cubic Fe1 Mo1 Si1 (No. 216); DFT-r2SCAN; volume: 14 Å3/atom
rhombohedral Fe2 Ru8 Si3 Sn2 Ti5 (No. 166); DFT-HSE06; theoretical min. direct gap: 0.39 eV
MgCdZn2S4 (I-42m), P on S's site; the study of a defect (r²SCAN, against HSE06's band edges); defect formation energy E_f (EF at midgap, most favorable chemical potentials): 1.28 eV
trigonal Al1 Cl1 Se2 Te1 Ti1 (No. 164); r²SCAN+D4; ρ: 4.21 g/cm3; formation energy with respect to competing phases: 14 meV/atom; DOS at EF: 0.15 per eV per atom